Au on Hf's site in HfZrO4 in Pc (polar orthorhombic phase, Hf and Zr in alternate (001) planes, charge -2, spin 1/2, about C1 symmetry) was studied in HSE06, where its total spin-up minus spin-down population of the Au atoms equals 0.56 electrons, its total spin-up minus spin-down population of the Hf atoms equals 0.01 electrons, its total spin-up minus spin-down population of the O atoms equals 0.42 electrons and its total spin-up minus spin-down population of the Zr atoms equals 0.01 electrons. Within r2SCAN on HSE06 geometries, Au on Si's site next to Ga on Si's site in diamond cubic Si in Fd-3m (charge +1, spin 1/2, about Cs symmetry) is found to have a total spin-up minus spin-down population of the Au atoms of 0.15 electrons, a total spin-up minus spin-down population of the Ga atoms of 0.01 electrons and a total spin-up minus spin-down population of the Si atoms of 0.84 electrons.